Formula; Symmetry; System; Functional; Surface energy [J/m2]
tetragonal FeGaHf4; No. 124; (1 1 0) surface, slab thickness = 9.0 Å; DFT (PBEsol); 1.82